beta-Si3N4, Ta substituting for Si, charge 0, spin 1/2, about Cs symmetry, nucleus: N with 2 Si at 1.72 Å and 1 Ta at 2.01 Å, 2.01 Å from the atom with the most spin | r2SCAN on HSE06 geometries | ¹⁴N NQCC: -1.57 MHz | ∫(ρ↑ − ρ↓) dV over the atom's Voronoi cell: 0.050 electrons
wurtzite GaN, native Ga interstitial, charge +2, spin 1/2, about C3v symmetry, nucleus: N with 4 Ga at 1.95 to 1.97 Å, 2.73 Å from the atom with the most spin, mean of 3 alike | r2SCAN on HSE06 geometries | ¹⁴N NQCC: 0.57 MHz | ∫(ρ↑ − ρ↓) dV over the atom's Voronoi cell: 0.081 electrons
wurtzite AlN [P63mc], Mg on Al's site, charge 0, spin 1/2, about C3v symmetry, nucleus: N with 4 Al at 1.89 to 1.90 Å, 2.9 Å from the atom with the most spin, mean of 3 alike | r2SCAN on HSE06 geometries | ¹⁴N NQCC: 0.36 MHz | ∫(ρ↑ − ρ↓) dV over the atom's Voronoi cell: 0.058 electrons